Calculated properties

formula  symmetry  experimental value  method  remark  result
ordered Sn$_{0.25}$Si$_{0.75}$O$_2$  C2  -  r2SCAN+D3(BJ)  -  average electronic part of the relative permittivity 2.428; zero-frequency electronic refractive index (directional average) 1.558
ZnMgCd$_2$S$_2$Se$_2$  Fmm2  -  PBE  doubtful  average electronic part of the relative permittivity 6.037; zero-frequency electronic refractive index (directional average) 2.457
defect chalcopyrite cadmium indium selenide  -  -  PBE  doubtful  average electronic part of the relative permittivity 7.519; zero-frequency electronic refractive index (directional average) 2.742
ordered AlAs$_{0.75}$Sb$_{0.25}$  Pmm2  -  PBEsol  doubtful  average electronic part of the relative permittivity 10.46; zero-frequency electronic refractive index (directional average) 3.235
zinc silicon nitride  R3m  -  PBE  doubtful  average electronic part of the relative permittivity 6.368
ordered Zr$_{0.5}$Ti$_{0.5}$O$_2$  I-4m2  Zr0.5Ti0.5O2 (Pbcn): refractive index 2.2 (film, at 500 nm)  PBE  -  average electronic part of the relative permittivity 5.591; zero-frequency electronic refractive index (directional average) 2.365; refractive index difference n$_e$ − n$_o$ -0.154
BiAgCs$_2$  Cmcm  -  PBE  doubtful  average electronic part of the relative permittivity 7.568; zero-frequency electronic refractive index (directional average) 2.751
wurtz-stannite SnCdLi$_2$S$_4$  -  -  PBEsol  -  average electronic part of the relative permittivity 5.149; zero-frequency electronic refractive index (directional average) 2.269